tetragonal Ag₂InBS₄ [I-4] by PET-OMat-S (machine-learned potential) => shear modulus (Hill average) 20.83 GPa, Young's modulus (Hill average) 56.56 GPa, elastic constant C11 89.00 GPa, elastic constant C12 55.33 GPa, elastic constant C13 56.03 GPa, elastic constant C33 82.61 GPa
NbIrAgPt [Pmmm] by PBEsol+SOC => density of states within about 0.2 eV of the Fermi level 1.075 states/eV per atom, mean Fermi velocity 2.719 10⁵ m/s
La3Y3Zn3AlGa2 [Imm2] by r²SCAN => volume 25.0 Å³/atom
tetragonal LiHg₂AlSe₄ [I-4], under biaxial strain of +2% in the (110) plane by r²SCAN => lattice constant c 12.15 Å, density 5.855 g/cm³, mean distance to the nearest neighbour 2.499 Å, shortest distance from Se to its first shell of neighbours 2.406 Å, longest distance from Se to its first shell of neighbours 2.717 Å, strain normal to the (110) plane -1.469 %